Computed values

Calculations on A15 Mo3Os (Pm-3n, No. 223) with r²SCAN yield an unscreened plasma frequency of 5.09 eV, a root-mean-square Fermi velocity of 4.14 ×10⁵ m/s and a figure of merit ρ_0λ of 8.31 ×10⁻¹⁶ Ω m². With r²SCAN, we obtain for Hf3Al3C5 (P63/mmc) (remark: metallic, and in good metals electrons carry most of the heat) a B/G of 1.22, a longitudinal speed of sound of 7.20 km/s, a transverse sound velocity of 4.50 km/s, a Debye velocity of 4.96 km/s, a Debye temperature of 647 K and a theoretical minimum κ_L of 1.7 W/(m K). Calculations on Ta4GaP (P4/mcc, No. 124) with r²SCAN yield an EFG tensor eigenvalue V_zz for Ta of 11.2 ×10²¹ V/m², a η_Q(Ta) of 0.75, a magnitude of C_Q(Ta) of 859 MHz, a highest-frequency Ta NQR line of 173 MHz, an EFG tensor eigenvalue V_zz for Ga of 7.14 ×10²¹ V/m² and a η_Q(Ga) of 0.00. With r²SCAN, we obtain for Ta5Ru6Cu (Immm, No. 71) an electronic density of states at the Fermi level N(E_F) of 0.55 per eV per atom. With r2SCAN+U, we obtain for Ba2CoB6O12 (R-3, No. 148) an in-plane (ab) hole effective mass of 8.9 m_0. Calculations on PbSe6Br2 (C2/m) with r2SCAN+rVV10 yield an average Bader volume per Pb atom of 25.4 Å^3, an average Bader volume per Se atom of 29.0 Å^3 and an average Bader volume per Br atom of 37.6 Å^3. Calculations on the 189Os nuclear gamma resonance (NGR) spectrum of skutterudite EuOs4Sb12 with r2SCAN+rVV10 yield an osmium isomer shift δ_IS (rel. to Ir-189 source) of 0.72 mm/s. Calculations on Sr3Fe2O8 (R-3m, No. 166) with r2SCAN+U yield an in-plane (ab) hole effective mass of 18 m_0 and a m*_h,∥c of 1.2 m_0. With r²SCAN, we obtain for SrFeGe3 (I4mm) an avg. Bader charge (Sr) of 1.38 e, an avg. Bader charge (Fe) of 0.01 e and an avg. Bader charge (Ge) of -0.47 e. With r²SCAN, we obtain for CaRhIrAl2 (P4/nmm, No. 129) an avg. Bader charge (Ca) of 1.44 e, an avg. Bader charge (Rh) of -1.91 e, an avg. Bader charge (Ir) of -3.25 e and an avg. Bader charge (Al) of 1.86 e. Calculations on C8H12FeN2O4S (Pmc21, No. 26) with r2SCAN+rVV10 yield an energy above hull (E_hull) of 163 meV per atom, an atomisation energy per atom of 4.66 eV atom⁻¹ and a ρ of 1.90 g/cm³. With r²SCAN, we obtain for MoMn2B4 (Immm, No. 71) an interband ε_2 at 3 eV of 15 and an interband ε_2 at 5 eV of 9.7. Calculations on CsAg2CrCl8 (P-1, No. 2) with r2SCAN+U+rVV10 yield a Cs 5p orbital occupancy per atom of 6.0, a VBM-referenced center of mass of the occupied Cs 5p partial DOS of -6.51 eV, an Ag 4d orbital occupancy per atom of 9.5, a VBM-referenced center of mass of the occupied Ag 4d partial DOS of -3.31 eV, a Cr 3d orbital occupancy per atom of 4.5 and a VBM-referenced center of mass of the occupied Cr 3d partial DOS of -2.31 eV. With r²SCAN, we obtain for NbPtAl (P63/mmc, No. 194) a density of states at the Fermi level with spin-orbit coupling of 0.65 per eV per atom and a cohesive energy with SOC of 5.78 eV atom⁻¹. Calculations on CuMgV2O7 (P2/c) with HSE yield a calculated E_g (direct) of 3.52 eV. Calculations on Ti4Se5S (C2/m, No. 12) with HSE yield a calculated band-gap energy of 0.00 eV.